Simulation summary

RPBE on r2SCAN geometries run on Ti in P63/mmc, interstitial B at the I2 stacking fault on (0001) (remark: not checked against measurements; the reference site may not be converged) finished: segregation energy for the most stable site in the planar fault, with negative values meaning binding = -0.427 eV
r2SCAN (VASP) run on GaAs in F-43m, silicon replacing gallium at the intrinsic stacking fault on the (111) plane, charge +1 (remark: not checked against measurements; uncertain by about 0.005 eV from the potential step across the fault) finished: dopant segregation energy at the site closest to the fault plane, taken from the side of the polar fault with the lower dopant energy, negative values meaning segregation is favored = -0.006 eV, minimum segregation energy over sites near the planar fault, for the side of the polar fault on which the defect has the lower energy, negative if bound to the fault = -0.013 eV
RPBE on r2SCAN geometries run on Re in P6_3/mmc, Te replacing Re at the I2 fault, (0001) plane, (remark: not checked against measurements; the reference site may not be converged) finished: E_seg at the site nearest the fault plane, negative for binding = 0.033 eV, segregation energy at the lowest-energy site near the fault (negative = bound) = -0.097 eV
RPBE on r2SCAN geometries run on Nb in Im-3m, Cd on Nb's site at the coherent twin boundary on (112), after sliding sideways from the ideal structure (remark: not checked against measurements; the reference site may not be converged) finished: E_seg at the site nearest the fault plane, negative for binding = -0.061 eV
r2SCAN run on W in Im-3m, Rh_W at the unstable stacking fault along the 1/2[1-11] slip path on (110) (remark: not checked against measurements) finished: E_seg at the site nearest the fault plane, negative for binding = -1.079 eV, Δγ per 1% of sites (dilute random solution estimate) = -65.0 mJ/m²
RPBE on r2SCAN geometries run on Ru in Fm-3m, interstitial N at the coherent twin boundary on (111) (remark: not checked against measurements) finished: segregation energy for the most stable site in the planar fault, with negative values meaning binding = 0.805 eV, segregation energy at the lowest-energy site near the fault (negative = bound) = 0.052 eV
HSE06 on r2SCAN geometries run on AlAs in F-43m, arsenic replacing aluminum at the intrinsic stacking fault on the (111) plane, charge 0 (remark: not checked against measurements) finished: E_seg at the site nearest the fault plane, negative for binding = -0.139 eV
RPBE on r2SCAN geometries run on RuAl in Pm-3m, Nb on Ru's site at the antiphase boundary on (110), with a shift of 1/2[1-11], after sliding sideways from the ideal structure (remark: not checked against measurements; the reference site may not be converged) finished: E_seg at the site nearest the fault plane, negative for binding = -0.162 eV